First-principles data

* ferroelectric Pca2_1 Hf0.5Zr0.5O2(001) film sandwiched between Ti-terminated TiN(111) electrodes under short-circuit conditions, 8 cation planes thick, ordered alloy, rock-salt TiN strained to fit the film, abrupt single-domain model, polarization counted from cubic fluorite, polarized from bottom to top, with one added H atom between cation planes 7 and 8 from the bottom, one per 79 Å², neutral cell: PBEsol with a finer k-mesh on r2SCAN+rVV10 geometries (remark: not checked against measurements; the film became distorted at an interface) uncorrected formation energy of the extra H referenced to H2 at 0 K 0.03 eV
* orthorhombic (Pca2_1) Hf0.5Zr0.5O2(001) ferroelectric capacitor with Mo(110) electrodes at zero bias, 8 cation monolayers, ordered alloy, bcc Mo electrodes strained to the film's in-plane lattice, abrupt single-domain, P up relative to a cubic fluorite reference, one H added between cation planes 3 and 4 numbered from the bottom, 1 per 79 Å², neutral supercell: LDA on r2SCAN+rVV10 geometries (remark: not checked against measurements) uncorrected formation energy of the extra H referenced to H2 at 0 K 0.84 eV
* a shorted capacitor of polar (Pca21) Hf0.5Zr0.5O2 (001) between W(110) electrodes, 8 cation planes thick, ordered alloy, bcc W strained to fit the film, abrupt single-domain model, polarization counted from cubic fluorite, polarized from bottom to top, with one added H atom between cation planes 1 and 2 from the bottom, one per 79 Å², neutral cell: PBEsol on r2SCAN+rVV10 geometries (remark: not checked against measurements) uncorrected formation energy of the extra H referenced to H2 at 0 K 0.76 eV